Calculated properties

Calculations on charge-compensated Be-doped tetragonal ZrO₂ (P42/nmc) with Be on 3.12% of cation sites and vacancies on 1.56% of O sites (unstressed, disorder represented by a single Zr₃₁BeO₆₃ quasirandom cell) with DFT-LDA (remark: not checked against measurements) yield a minimum pseudocubic lattice parameter of 5.029 Å, an intermediate pseudocubic lattice parameter of 5.029 Å and a longest pseudocubic lattice parameter of 5.092 Å.

With DFT (PBEsol), we obtain for the antipolar Pbca phase of HfO₂ with 6.25% Ti substitution on the cation sublattice (on a (111) polar-phase template at 0% epitaxial strain, in its own energetically favored orientation, one Hf₃₀Ti₂O₆₄ quasirandom configuration) (remark: not checked against measurements) a minimum pseudocubic lattice parameter of 4.980 Å, an intermediate pseudocubic lattice parameter of 5.033 Å and a longest pseudocubic lattice parameter of 5.210 Å.

Calculations on monoclinic P21/c ZrO₂ with 9.38% cation-site Co doping and 4.69% of O sites vacant for charge compensation (unstressed, disorder represented by a single Zr₂₉Co₃O₆₁ quasirandom cell) with HSE06 hybrid DFT (remark: not checked against measurements) yield a minimum pseudocubic lattice parameter of 5.153 Å, an intermediate pseudocubic lattice parameter of 5.155 Å and a longest pseudocubic lattice parameter of 5.308 Å.

Calculations on tetragonal (P42/nmc) Hf0.5Zr0.5O2 with Si on 6.25% of the cation sites and uncompensated vacancies on 3.12% of the O sites (stress-free, one quasi-random Hf15Zr15Si2O62 cell) with r2SCAN+rVV10 (remark: not checked against measurements; the tetragonal cell is distorted, and is tetragonal only on average) yield a minimum pseudocubic lattice parameter of 5.049 Å, an intermediate pseudocubic lattice parameter of 5.059 Å and a longest pseudocubic lattice parameter of 5.183 Å.